Calculated properties

1. cubic BN, Zn on B's site, charge +1, 2 unpaired electrons, no free-carrier scattering, 1e20 defects/cm³: r2SCAN + T-matrix and Boltzmann transport (remark: this method missed its lab check on dopants that give free carriers; the defect's scattering is probably a little low; leaves out scattering by the defect's spin or reorientation; rough, as its spin state depends on the k-points; sensitive to a small gap between the defect's levels) mean defect scattering rate of 3 THz phonons 1.1 ns⁻¹, mean defect scattering rate of 4 THz phonons 5.4 ns⁻¹, mean defect scattering rate of 6 THz phonons 360 ns⁻¹, mean defect scattering rate of 8 THz phonons 220 ns⁻¹, mean defect scattering rate of 12 THz phonons 130 ns⁻¹, mean defect scattering rate of 16 THz phonons 120 ns⁻¹
2. H<sub>2</sub>* dissociation into 2 H* on the Al/Rh-terminated RhAl(110) surface: optB88-vdW//rev-vdW-DF2 (remark: not checked against measurements) ΔE<sub>rxn</sub> (species adsorbed separately) -0.45 eV